At the vdW-DF-C09 level, a neutral La vacancy (V_La) (next to 4 Ge and 3 In) in orthorhombic GeInLa2 in Amm2, #38 (28-atom cell) shows a density of states within about 0.4 eV of the Fermi energy of 0.865 states/eV per atom.

According to rSCAN, Hf2Si in I4/mcm has a density of states within about 0.4 eV of the Fermi energy of 0.397 states/eV per atom.

At the HSE06 level, rhombohedral N5NbZr4 in R-3m, #166 shows a density of states within about 0.4 eV of the Fermi energy of 0.286 states/eV per atom.

According to HSE06, an In-for-Nb substitution (In_Nb) in tetragonal NbRh in P4/mmm, #123 (6.25% In) has a density of states within about 0.4 eV of the Fermi energy of 0.655 states/eV per atom.

At the PBEsol level, Sn substituting for Zn in Mg5Ag5Zn2 in C2/m (1 in 6) shows a density of states within about 0.4 eV of the Fermi energy of 0.294 states/eV per atom.

According to HISS, neutral H in an interstitial position (H_i) in orthorhombic In2ScZn in Cmcm, #63 (32-atom cell) has a density of states within about 0.4 eV of the Fermi energy of 0.312 states/eV per atom.

At the PBEsol level, a neutral Hf vacancy (V_Hf) in tetragonal Hf4N5 in I4/m, #87 (36-atom cell) shows a density of states within about 0.4 eV of the Fermi energy of 0.009 states/eV per atom.

According to r2SCAN, V6CoRh in Pm-3 has a density of states within about 0.4 eV of the Fermi energy of 0.916 states/eV per atom, a G_VRH of 116.3 GPa, an aggregate Young's modulus Y (VRH) of 298.6 GPa, a stiffness matrix element C11 of 437.1 GPa, a stiffness matrix element C12 of 126.3 GPa and a stiffness matrix element C44 of 95.66 GPa.

At the r2SCAN level, SrIr2GaSn in Cmme shows a density of states within about 0.4 eV of the Fermi energy of 0.409 states/eV per atom.

According to LDA, a neutral Pd-on-Sn antisite (Pd_Sn) in orthorhombic AuPd8Sn2 in Immm, #71 (33-atom cell) has a density of states within about 0.4 eV of the Fermi energy of 0.664 states/eV per atom.

According to WC, a C-for-B substitution (C_B) in orthorhombic B2Rh2Sr in Fddd, #70 (1 in 12) has a density of states within about 0.4 eV of the Fermi energy of 0.269 states/eV per atom.

According to HSE06, Zr substituting for Ca in CaAu2Al in R-3m (1 in 8) has a density of states within about 0.4 eV of the Fermi energy of 0.360 states/eV per atom.

At the BEEF-vdW level, Ti2Ta4Nb in P-1 shows a density of states within about 0.4 eV of the Fermi energy of 1.430 states/eV per atom.

At the r2SCAN level, a Co-for-Fe substitution (Co_Fe) (next to 8 Ni and 4 Pt) in tetragonal Fe3Ni7Pt2 in P-4m2, #115 (8.33% Co) shows a density of states within about 0.4 eV of the Fermi energy of 0.647 states/eV per atom, a spin polarisation near the Fermi level of -58.96 %, a net spin magnetization integrated over the cell of 61.33 μB and a maximum atom-resolved spin moment of 3.351 μB.

At the HSE12 level, a Si-for-P substitution (Si_P) in orthorhombic FrGaP in Immm, #71 (25% Si) shows a density of states within about 0.4 eV of the Fermi energy of 0.216 states/eV per atom.

According to AM05, S substituting for O (next to 4 Ca) in Ca2Ru2O7 in I41/amd (1 in 28) has a density of states within about 0.4 eV of the Fermi energy of 0.575 states/eV per atom.

At the optB88-vdW level, a Pt-for-Ir substitution (Pt_Ir) (site 1 of 2) in orthorhombic Ir2Si in Pnma, #62 (1 in 16) shows a density of states within about 0.4 eV of the Fermi energy of 0.507 states/eV per atom.

At the r2SCAN level, cubic Ga12PdY4 in Im-3m, #229 (remark: doubtful) shows a density of states within about 0.4 eV of the Fermi energy of 0.234 states/eV per atom.

According to HSE06, a Sb-for-Ge substitution (Sb_Ge) (site 6 of 8) in monoclinic Ge2Sn in Cm, #8 (1 in 24) has a density of states within about 0.4 eV of the Fermi energy of 0.153 states/eV per atom.

At the r2SCAN level, Sc substituting for Zr (3-fold site) in Zr3C2Sn in P63/mmc (1 in 18) shows a density of states within about 0.4 eV of the Fermi energy of 0.247 states/eV per atom.

At the PBEsol level, monoclinic CoMg13 in C2/m, #12 shows a density of states within about 0.4 eV of the Fermi energy of 0.417 states/eV per atom.

According to r2SCAN, Sn substituting for Al (site 5 of 5) in La2AuAl7 in C222 (1 in 21) has a density of states within about 0.4 eV of the Fermi energy of 0.373 states/eV per atom.

At the LDA level, triclinic Fe2Sn13 in P-1, #2 shows a density of states within about 0.4 eV of the Fermi energy of 0.536 states/eV per atom.

At the HSE06 level, a neutral Sn-on-Ti antisite (Sn_Ti) in monoclinic S8SnTi2W in C2/m, #12 (36-atom cell) shows a density of states within about 0.4 eV of the Fermi energy of 0.234 states/eV per atom.

According to MS2, cubic CuNi4Sc in F-43m, #216 has a density of states within about 0.4 eV of the Fermi energy of 0.830 states/eV per atom.

At the vdW-DF2 level, Pb substituting for Al in Ti5ZnAl2 in C2/m (1 in 8) shows a density of states within about 0.4 eV of the Fermi energy of 1.052 states/eV per atom.

At the TM level, TiW2NbO8 in Imm2 shows a density of states within about 0.4 eV of the Fermi energy of 0.439 states/eV per atom.

According to PBEsol, a neutral Zr-on-Zn antisite (Zr_Zn) in orthorhombic SnZn2Zr5 in Fmmm, #69 (32-atom cell) has a density of states within about 0.4 eV of the Fermi energy of 1.154 states/eV per atom.

According to OFR2, a neutral Nb-on-Hf antisite (Nb_Hf) (site 5 of 5) in monoclinic C7Hf5NbTi in Cm, #8 (42-atom cell) has a density of states within about 0.4 eV of the Fermi energy of 0.203 states/eV per atom.

According to GAM, an In-for-Mg substitution (In_Mg) (14-fold site) in tetragonal Ca2Mg3Y in P4/mmm, #123 (1 in 12) has a density of states within about 0.4 eV of the Fermi energy of 0.856 states/eV per atom.

According to r2SCAN, a neutral N vacancy (V_N) (site 3 of 8) in triclinic ordered TaW2.5Mo0.5N4 in P1, #1 (32-atom cell) has a density of states within about 0.4 eV of the Fermi energy of 0.372 states/eV per atom.

At the HSE06 level, Hf substituting for Sc in MgSc2Co in P4/mmm (1 in 16) (remark: doubtful: the average over energy may be far from the value at the Fermi level itself, and can even change the other way) shows a density of states within about 0.4 eV of the Fermi energy of 0.300 states/eV per atom and a spin polarisation near the Fermi level of 59.27 %.